compound	symmetry	case	functional	remark	result	experimental value
Rh2GaAs	Pmc21	-	MACE-MPA-0 (machine-learned potential)	-	lowest zone-centre optic mode frequency (negative when imaginary) 73.90 1/cm	-
Zr6TiLu	P-6m2	-	MACE-MPA-0 (machine-learned potential)	-	lowest zone-centre optic mode frequency (negative when imaginary) 58.21 1/cm	-
AgK2F3	P-3m1	-	WC	-	lowest zone-centre optic mode frequency (negative when imaginary) 78.64 1/cm	-
Co4PtMn	Cmmm	-	PBEsol	-	lowest zone-centre optic mode frequency (negative when imaginary) 130.5 1/cm	-
Al4FeCr3	P4/mmm	-	MACE-MPA-0 (machine-learned potential)	not the ground state	lowest zone-centre optic mode frequency (negative when imaginary) 117.3 1/cm	-
Li6AsSb	P-6m2	-	PET-OMat-S+D3(BJ) (machine-learned potential)	-	lowest zone-centre optic mode frequency (negative when imaginary) 68.44 1/cm	-
PtS	P42/mmc	-0.75% biaxial strain in the (001) plane	WC	-	lowest zone-centre optic mode frequency (negative when imaginary) 105.3 1/cm	-
GaHf4S8	F-43m	-	BLYP	-	lowest zone-centre optic mode frequency (negative when imaginary) 56.39 1/cm	-
C17H13F3O5S	P-1	at 2 GPa	HSE06+D3(BJ)	doubtful: the cell isn't fully relaxed	lowest zone-centre optic mode frequency (negative when imaginary) 34.03 1/cm	-
Y6Mg2N	Fm-3m	-	PBEsol	-	lowest zone-centre optic mode frequency (negative when imaginary) -28.34 1/cm	-
Mg4Nb2O9	P3	-	MACE-MPA-0 (machine-learned potential)	-	lowest zone-centre optic mode frequency (negative when imaginary) 60.09 1/cm	-
VRbN2	Fd-3m	-	LDA	-	lowest zone-centre optic mode frequency (negative when imaginary) -142.1 1/cm	-
LiMgNiPb	F-43m	-	PBEsol	-	lowest zone-centre optic mode frequency (negative when imaginary) 125.2 1/cm	-
SnIn4Te4	Pa-3	-	PBEsol	-	lowest zone-centre optic mode frequency (negative when imaginary) 23.21 1/cm	-
PdCaSi2Ge	I4mm	-	PBEsol	-	lowest zone-centre optic mode frequency (negative when imaginary) 97.48 1/cm	-
CaZrO3	R-3c	-	PBEsol	-	lowest zone-centre optic mode frequency (negative when imaginary) -139.0 1/cm; average ε_∞ 4.646; directionally averaged long-wavelength refractive index 2.155; birefringence n_∥ − n_⊥ relative to the optic axis -0.041	CaZrO3 (orthorhombic perovskite, Pnma): refractive index 2.05 (at 589 nm, least principal value)
PbSrSSe	R3m	-	LDA	-	lowest zone-centre optic mode frequency (negative when imaginary) 68.05 1/cm	-
Li5Cd	P-62m	-	PET-MAD-S 1.6 (machine-learned potential)	-	lowest zone-centre optic mode frequency (negative when imaginary) 118.2 1/cm	-
CS2	P42/mnm	-	LDA	-	lowest zone-centre optic mode frequency (negative when imaginary) 51.66 1/cm	-
ZnCd2Sb2	P3m1	-	PBEsol	-	lowest zone-centre optic mode frequency (negative when imaginary) 43.13 1/cm	-
ZnCa2Te3	Immm	-	PET-OMAD-S (machine-learned potential)	-	lowest zone-centre optic mode frequency (negative when imaginary) -93.97 1/cm	-
CO2	P42/mnm	at 1 GPa	rVV10	-	lowest zone-centre optic mode frequency (negative when imaginary) 120.2 1/cm	-
AlCu2Ti	P4/mmm	-	PBEsol	-	lowest zone-centre optic mode frequency (negative when imaginary) 145.2 1/cm	-
InScTeS5	P1	-	MACE-MPA-0 (machine-learned potential)	-	lowest zone-centre optic mode frequency (negative when imaginary) 43.71 1/cm	-